At the RPBE at r2SCAN's lattice level, C on O's site next to Hf on Zr's site in monoclinic ZrO2 (P21/c) (charge +4, at a 3-fold site of O, C1 symmetry, local vibrational mode: the 3rd highest of 3) (remark: its lab check passed, but had no case like this; the structure may be metastable in r2SCAN; may lie within the host's longitudinal optical band) shows a harmonic wavenumber of 832 cm-1.
At the HSE06 hybrid DFT level, the point defect As(Al) in sapphire (Al₂O₃) (net spin 0 μB at charge -2 and 1 μB at charge -3) (remark: one charge is never the lowest (negative U)) shows a mass-weighted displacement ΔQ between the charge states (-2/-3) of 3.14 amu^½ Å and a largest displacement of an atom between the charge states (-2/-3) of 0.27 Å.
According to ωB97M-V/SMD//B3LYP-D4 with no outer waters, [Sn(C₆H₄O₂)₂]²⁻ in aqueous solution (distorted seesaw, singlet, ligand bound by 4 phenolic O; ligand, in any protonation state: catecholate) has a HOMO energy of -7.028 eV, a LUMO energy (may be a diffuse state) of 1.058 eV, a continuum solvation energy of -706.5 kJ/mol and a dipole moment (about the center of mass) of 0.29 D.
At the r2SCAN meta-GGA level, carbon hopping between interstitial positions in titanium silicide (Ti₅Si₃) (P6₃/mcm) (remark: not checked against measurements; a lower path may have been missed) shows a migration barrier for diffusion along [001] (without zero-point energy) of 3.50 eV and a migration barrier for diffusion along [001] (with zero-point energy) of 3.48 eV.
According to PBEsol (partly with r2SCAN force constants) + T-matrix and Boltzmann transport, the point defect Auᵢ in wurtzite AlN (charge +1, no free-carrier scattering, averaged over directions) (remark: the same calculation in r2SCAN missed its lab check on dopants that give free carriers; the defect's scattering is probably a little low; rough, as an atom is too loosely held to be harmonic) has a threshold defect concentration (lowering the lattice thermal conductivity at 300 K by 10%) of 1.4e+18 cm⁻³ and a threshold defect concentration (lowering the lattice thermal conductivity at 300 K by 50%) of 2.4e+19 cm⁻³.
According to PBEsol ΔSCF on r2SCAN+rVV10 geometries, a C atom (bonded to H, 2 C and Hf; one of 5 alike) of intact adsorbed HfCp(NMe2)3 on (111)-oriented bixbyite In₂O₃ with a bare surface (coverage 0.56 per nm²) (remark: its lab check passed, but had no case like this; at best metastable, as a reacted form is lower) has a core-level C 1s binding energy (from the vacuum level of the adsorbate-free surface, calibrated to one measured line) of 290.06 eV.
At the HISS level, the point defect V(O) in rutile O₂Ti (P4₂/mnm) (net spin 1 μB at charge +1 and 2 μB at charge 0) (remark: depends on the cell's size; such values missed their lab check) shows a vertical photoionization energy (electron release from charge 0) of 1.84 eV.
According to ωB97M-V/SMD//B3LYP-D4, the second intermediate in the aqueous oxidation of the Ge-Si bond of Ge(SiH3)(OH)2-SiH3 (a cluster model of SiGe) by H2O2 (6 further explicit waters, etchant at 1 mol/L, multistep oxidation; at this point: with the bond whole) has a Ge-Si Wiberg bond order (bond to the leaving group) of 0.34, an intrinsic atomic orbital charge on the central Ge of 0.50 e and an intrinsic atomic orbital charge on the leaving Si of 0.86 e.
According to harmonic transition-state theory on r2SCAN+rVV10//rev-vdW-DF2, the reaction Rh(EtCp)* → Rh* + (EtCp)* on Rh(211) (remark: the same calculation in rev-vdW-DF2 missed its lab check on barriers; an adsorbate's ring lies on the surface, and has nearly left its metal; an earlier saddle may be higher; the slab's lower magnetic state isn't used) has a log10 of the forward rate constant in s⁻¹ (200 °C) of 6.2, a log10 of the forward rate constant in s⁻¹ (300 °C) of 7.3 and a log10 of the forward rate constant in s⁻¹ (400 °C) of 8.1.
At the r2SCAN meta-GGA level, decohesion between adjacent (111) planes in indium arsenide (InAs) (F4̄3m) (with a stepped cut in a cell of 8.64 × 8.64 Å at 60°) (remark: not checked against measurements; may depend on the slab's thickness) shows a relaxed work of separation (both faces together, for the lowest structure found in r2SCAN) of 1.399 J/m².
At the r2SCAN meta-GGA level, Ru at the Ir(111)/N-terminated wurtzite AlN(0001̄) coincidence interface (most stable site, one solute atom per 0.77 nm², matched at 4:3 surface cells, rotated by 30°, AlN strained by 1% and 1%) (remark: an idealized interface, with no sites tried inside the AlN) shows a shortest Ru-Ir distance from the solute of 2.62 Å, a Bader charge of the Ru solute of 0.39 e, a Hirshfeld magnetic moment of the Ru solute of 0.00 μB and a Voronoi volume of the Ru solute of 13.8 Å³.
According to r2SCAN with HSE06 band edges, the point defect S(F) in rhombohedral AlF₃ (remark: this method missed its lab check) has a lowest stable charge of -1 e.